First-principles data

Within r²SCAN, LaRu2Sb2 (P4/nmm) (remark: metallic, and in good metals electrons carry most of the heat) is found to have a K/μ of 2.98, a v_l of 4.62 km/s, a shear sound velocity of 2.23 km/s, a mean sound speed of 2.50 km/s, a T_D of 267 K and a minimum lattice thermal conductivity κ_min of 0.65 W/(m·K).
Within r²SCAN, In2HfO5 (Pnma) is found to have an electron effective mass for density of states calculations of 0.27 m0, an electron effective density of states (Nc) at room temperature of 3.6e+18 cm^-3, a spacing of the two lowest CBs of 0.86 eV, a hole effective mass of 4.2 m0, a hole DOS mass m_dh of 10 m0 and an effective density of states in the valence band at room temperature of 8e+20 cm^-3.
Within r²SCAN+rVV10, SrCuInTe3 (P2_1/m) is found to have a mean atoms-in-molecules (AIM) basin volume for Sr of 20.5 Å^3, a mean atoms-in-molecules (AIM) basin volume for Cu of 15.0 Å^3, a mean atoms-in-molecules (AIM) basin volume for In of 19.2 Å^3 and a mean atoms-in-molecules (AIM) basin volume for Te of 41.1 Å^3.
Cs6GaSb3 (P21/m) was studied in r²SCAN+rVV10, where its bulk modulus B_0 equals 15 GPa.
Within r²SCAN, Ni4Pt3 (Immm) is found to have a ΔH_f of -0.11 eV atom⁻¹.
Within r²SCAN, bismuth titanate (Pc) is found to have an effective mass of electrons of 1.50 m0.
Na6Mn3Cl14 (P3) was studied in r²SCAN+U+rVV10, where its effective density of states in the valence band at room temperature equals 6.9e+20 cm^-3, its energy separation to the next valence band of the same spin equals 0.00 eV and its energy spacing ΔE between the α- and β-spin valence-band tops equals 0.50 eV.
Within r²SCAN, Ca3Cu2Au9 (Immm) is found to have a number of electrons in occupied 3d states per Cu atom of 9.8, a normalized first moment of the occupied Cu 3d projected density of states about E_F of -2.50 eV, a number of electrons in occupied 5d states per Au atom of 9.8 and a normalized first moment of the occupied Au 5d projected density of states about E_F of -4.53 eV.
Mg2Pd5Al (Pbam) was studied in r²SCAN, where its number of electrons in occupied 4d states per Pd atom equals 9.5, its normalized first moment of the occupied Pd 4d projected density of states about E_F equals -2.97 eV, its number of electrons in occupied 3p states per Al atom equals 2.3 and its normalized first moment of the occupied Al 3p projected density of states about E_F equals -3.47 eV.
Within r²SCAN+U, CoPtO4 (Fdd2) is found to have a site-resolved magnetic moment (Co) of 0.09 μB and a site-resolved magnetic moment (Pt) of 0.27 μB.
Fe4Al3Si (P4/mmm) was studied in r²SCAN, where its density of states at the Fermi energy equals 0.38 per eV per atom.
HfTa3B4 (Pmm2) was studied in r²SCAN, where its plasma frequency equals 3.88 eV, its RMS Fermi velocity equals 5.70 ×10⁵ m/s, its product of resistivity and mean free path equals 19.9 ×10⁻¹⁶ Ω m², its smallest intraband plasma frequency equals 3.13 eV, its maximum Drude plasma frequency equals 4.73 eV and its ρ_0λ along the best axis equals 14.2 ×10⁻¹⁶ Ω m².
Hg2SnGeAs4 (I-4) was studied in r²SCAN+rVV10, where its λ at the reflectance dip equals 540 nm and its reflectivity at the dip equals 37 %.
Tl2PbMgBr6 (P2_1/c) was studied in r²SCAN+rVV10, where its number of electrons in occupied 4p states per Br atom equals 5.5 and its centroid of the occupied Br 4p PDOS (E_VBM = 0) equals -1.67 eV.
GdCoO3 (Pnma) was studied in r²SCAN+U, where its μ_0M equals 0.77 T.
Within r²SCAN+rVV10, Ga2PaCl8 (C2/m) is found to have a minimum gallium–chlorine bond distance d_min of 2.15 angstrom and a minimum protactinium–chlorine bond distance d_min of 2.56 angstrom.
FeTa2S5 (Cmcm) was studied in r²SCAN+rVV10, where its total magnetic moment per atom equals 0.00 μ_B/atom.
Within r²SCAN, MnNi2PtN (P4/mmm) is found to have a site-resolved magnetic moment (Pt) of 0.13 μB.
Ca2CoNi2As3 (Immm) was studied in r²SCAN, where its total magnetic moment per atom equals 0.09 μ_B/atom.
LuHI2 (P6_3/mmc) was studied in r²SCAN+rVV10 shifted to the HSE06 gap, where its real part of the refractive index at 589 nm with the electric field perpendicular to c equals 2.46 and its refractive index n in the crystallographic c direction at λ = 589 nm equals 2.42.
Mg2Te3 (C2/c) was studied in r²SCAN+rVV10, where its effective mass of electrons equals 0.31 m0.
Within r²SCAN, SrY4In5 (P4/mmm) is found to have a R at λ = 450 nm of 62 %, a R at λ = 550 nm of 59 %, a R at λ = 633 nm of 60 % and a R at λ = 650 nm of 61 %.
C14H10ClP (P2_1) was studied in r²SCAN + SOC, where its spin splitting of the valence band equals 0.00 meV and its conduction-band spin splitting equals 0.00 meV.
Within r²SCAN, Ca3GaAlSi2 (Imm2) is found to have a R at λ = 450 nm of 44 %, a R at λ = 550 nm of 43 %, a R at λ = 633 nm of 43 % and a R at λ = 650 nm of 42 %.
BaAs2Te2Se6 (P-1) was studied in r²SCAN+rVV10, where its VB1–VB2 splitting equals 0.57 eV.
GdBi2O4F (P4/mmm) was studied in r²SCAN, where its atomic volume equals 15.7 Å3/atom.
RhTi3Te6 (R-3) was studied in r²SCAN, where its average Bader charge of Rh equals -0.16 e, its average Bader charge of Ti equals 1.43 e and its average Bader charge of Te equals -0.69 e.
C14H20O4 (P-1) was studied in r²SCAN, where its r²SCAN energy gap without spin-orbit interaction equals 4.64 eV.
Within r²SCAN, TiNb4Mo3 (Pmmm) is found to have a ΔH_f of -0.09 eV atom⁻¹.
Na3Ba3As2P (P-62m) was studied in r²SCAN+rVV10, where its average Bader charge of Na equals 0.77 e, its average Bader charge of Ba equals 1.24 e, its average Bader charge of As equals -1.97 e and its average Bader charge of P equals -2.08 e.
V2Se9 (C2/c) was studied in r²SCAN+rVV10, where its total magnetic moment per atom equals 0.00 μ_B/atom.
Within r²SCAN+rVV10, Na3Nd2TbSe6 (C2/m) is found to have a VB1–VB2 splitting of 0.00 eV.